Computed values

DFT-r2SCAN predicts that CoNi₃Ga₄Ge₄ in I4̄2m, tetragonal (uniaxially strained by -3.6% along [110], zero transverse strain) has a mean distance to the closest neighbouring atom of 2.421 Å, a shortest bond length from Ni to its first coordination sphere of 2.410 Å and a maximum distance from Ni to its first-shell neighbors of 2.762 Å.

DFT-r2SCAN gives Mg₂NiAg in Fm3̄m, cubic (with the lattice vectors of Mg₂PtAg) a mean distance to the closest neighbouring atom of 2.780 Å and a mean distance d_avg of the 8 nearest atoms from the Ni site of 2.780 Å.

DFT-r2SCAN predicts that ordered Ga₀.₇₅Al₀.₂₅As₀.₇₅Sb₀.₂₅ in R3m, rhombohedral (+1.2% [0001]/[11̄00] shear strain) has a mean distance to the closest neighbouring atom of 2.474 Å, a shortest bond length from Sb to its first coordination sphere of 2.565 Å and a maximum distance from Sb to its first-shell neighbors of 2.665 Å.

DFT-r2SCAN predicts that NbNi in P4/mmm, tetragonal (with the lattice vectors of NbPt) has a mean distance to the closest neighbouring atom of 2.804 Å and a mean distance d_avg of the 12 nearest atoms from the Ni site of 2.838 Å.

DFT-HSE06 gives Na₂TlInBr₄ in P2/m, monoclinic (uniaxially strained by +3% along [100], zero transverse strain) a mean distance to the closest neighbouring atom of 3.133 Å, a shortest bond length from Br to its first coordination sphere of 3.056 Å and a maximum distance from Br to its first-shell neighbors of 3.383 Å.

DFT-r2SCAN gives Hf₂MoNi in P4/mmm, tetragonal (with the lattice vectors of Hf₂MoPd) a mean distance to the closest neighbouring atom of 2.863 Å and a mean distance d_avg of the 14 nearest atoms from the Ni site of 3.054 Å.

r2SCAN+D3(BJ) predicts that silicon carbide (SiC) in Cmmm, orthorhombic (+4.5% [010]/[100] shear strain) has a mean distance to the closest neighbouring atom of 1.621 Å, a shortest bond length from C to its first coordination sphere of 1.370 Å and a maximum distance from C to its first-shell neighbors of 1.370 Å.

DFT-r2SCAN predicts that Rh2PdAl in P4/mmm (on the lattice of Rh2CuAl) has a mean distance to the closest neighbouring atom of 2.560 Å and a mean distance d_avg of the 8 nearest atoms from the Pd site of 2.560 Å.

DFT-r2SCAN gives CuCNSe in P6₃mc, hexagonal (with the lattice vectors of CuCNS) a mean distance to the closest neighbouring atom of 1.483 Å and a mean distance between the Se site and its first-shell neighbors of 1.790 Å.

DFT-r2SCAN gives Cd2Mg2SeTe3 in P3m1 (+1.5% shear strain between [1-100] and [11-20]) a mean distance to the closest neighbouring atom of 2.745 Å, a shortest bond length from Se to its first coordination sphere of 2.660 Å and a maximum distance from Se to its first-shell neighbors of 2.689 Å.

DFT-r2SCAN gives InAsS₄ in I4̄, tetragonal (with the lattice vectors of InPS₄) a mean distance to the closest neighbouring atom of 2.221 Å and a mean distance d_avg of the 4 nearest atoms from the As site of 2.169 Å.

DFT-r2SCAN predicts that CaAg₂Ge₂ in I4/mmm, tetragonal (uniaxially strained by +2% along [110], zero transverse strain) has a mean distance to the closest neighbouring atom of 2.684 Å, a shortest bond length from Ge to its first coordination sphere of 2.406 Å and a maximum distance from Ge to its first-shell neighbors of 2.664 Å.

DFT-r2SCAN predicts that V₂Ga₃ in C2/m, monoclinic (with the lattice vectors of V₂Al₃) has a mean distance to the closest neighbouring atom of 2.604 Å and a mean distance between the Ga site and its first-shell neighbors of 2.820 Å.

DFT-r2SCAN gives Ba2AuSb in Fm-3m (+4.5% biaxial strain in the (001) plane, other dimensions held) a mean distance to the closest neighbouring atom of 3.687 Å, a shortest bond length from Ba to its first coordination sphere of 3.687 Å and a maximum distance from Ba to its first-shell neighbors of 3.687 Å.

DFT-r2SCAN predicts that ordered Mg₀.₇₅Hg₀.₂₅S in P4̄3m, cubic (uniaxially strained by -2.25% along [001], zero transverse strain) has a mean distance to the closest neighbouring atom of 2.444 Å, a shortest bond length from Mg to its first coordination sphere of 2.429 Å and a maximum distance from Mg to its first-shell neighbors of 2.429 Å.

DFT-r2SCAN gives AlB₂N₃ in I4̄m2, tetragonal ((110)-plane biaxial strain: +2.25%, cell clamped out of plane) a mean distance to the closest neighbouring atom of 1.674 Å, a shortest bond length from N to its first coordination sphere of 1.637 Å and a maximum distance from N to its first-shell neighbors of 1.644 Å.